First-principles data

formula  space group  functional  result
ZnInGaS4  I-4  r²SCAN  field gradient Vzz (Zn) -0.049 ×10²¹ V/m²; field gradient's asymmetry (Zn) 0.00; quadrupole coupling size (Zn) 0.145 MHz; highest NQR line (Zn) 0.043 MHz; field gradient Vzz (In) 1.58 ×10²¹ V/m²; field gradient's asymmetry (In) 0.00
LaAgAl2Si  I4mm  r²SCAN  field gradient Vzz (Al) 1.88 ×10²¹ V/m²; field gradient's asymmetry (Al) 0.68; quadrupole coupling size (Al) 6.67 MHz; highest NQR line (Al) 1.86 MHz; field gradient Vzz (Si) -0.46 ×10²¹ V/m²; field gradient's asymmetry (Si) 0.00
CuMnCr2O6  P1, no. 1  r2SCAN+U  field gradient Vzz (Cu) 24.2 ×10²¹ V/m²; field gradient's asymmetry (Cu) 0.18; quadrupole coupling size (Cu) 129 MHz; highest NQR line (Cu) 64.8 MHz; field gradient Vzz (Mn) 2.46 ×10²¹ V/m²; field gradient's asymmetry (Mn) 0.37
Ta3CSb  Cmcm, no. 63  r²SCAN  field gradient Vzz (C) -1.08 ×10²¹ V/m²; field gradient's asymmetry (C) 0.01; field gradient Vzz (Sb) 3.46 ×10²¹ V/m²; field gradient's asymmetry (Sb) 0.11; quadrupole coupling size (Sb) 45.5 MHz; highest NQR line (Sb) 13.6 MHz
FrV2Cl8  C2/m, no. 12  r2SCAN+U+rVV10  field gradient Vzz (Fr) 3.19 ×10²¹ V/m²; field gradient's asymmetry (Fr) 0.95; field gradient Vzz (V) 3.74 ×10²¹ V/m²; field gradient's asymmetry (V) 0.13; quadrupole coupling size (V) 4.70 MHz; highest NQR line (V) 1.01 MHz
TlMnTiCl6  Cc, no. 9  r2SCAN+U+rVV10  field gradient Vzz (Tl) -4.25 ×10²¹ V/m²; field gradient's asymmetry (Tl) 0.11; field gradient Vzz (Mn) 0.39 ×10²¹ V/m²; field gradient's asymmetry (Mn) 0.91; quadrupole coupling size (Mn) 3.12 MHz; highest NQR line (Mn) 0.837 MHz
Mn3Ru4Ga  Pmmm, no. 47  r²SCAN  field gradient Vzz (Ga) -2.32 ×10²¹ V/m²; field gradient's asymmetry (Ga) 0.90; quadrupole coupling size (Ga) 9.57 MHz; highest NQR line (Ga) 5.39 MHz
CsH2Br3  C2/c, no. 15  r2SCAN+rVV10  field gradient Vzz (Cs) 4.26 ×10²¹ V/m²; field gradient's asymmetry (Cs) 0.19; quadrupole coupling size (Cs) 0.354 MHz; highest NQR line (Cs) 0.075 MHz; field gradient Vzz (H) 0.88 ×10²¹ V/m²; field gradient's asymmetry (H) 0.04
CoAl6  Cmcm, no. 63  r²SCAN  field gradient Vzz (Co) 1.45 ×10²¹ V/m²; field gradient's asymmetry (Co) 0.85; quadrupole coupling size (Co) 14.7 MHz; highest NQR line (Co) 2.91 MHz
C30H36B2O4  P-1, no. 2  r2SCAN+rVV10  field gradient Vzz (B) 2.63 ×10²¹ V/m²; field gradient's asymmetry (B) 0.87; quadrupole coupling size (B) 2.59 MHz; highest NQR line (B) 1.45 MHz
Li2AgPO4  I-42m, no. 121  r²SCAN  field gradient Vzz (P) -0.38 ×10²¹ V/m²; field gradient's asymmetry (P) 0.00; field gradient Vzz (O) 8.21 ×10²¹ V/m²; field gradient's asymmetry (O) 0.17; quadrupole coupling size (O) 5.08 MHz; highest NQR line (O) 1.51 MHz
HfZr2Sn2  P4/mbm  r²SCAN  field gradient Vzz (Hf) -1.73 ×10²¹ V/m²; field gradient's asymmetry (Hf) 0.00; quadrupole coupling size (Hf) 141 MHz; highest NQR line (Hf) 30.3 MHz; field gradient Vzz (Zr) 0.96 ×10²¹ V/m²; field gradient's asymmetry (Zr) 0.15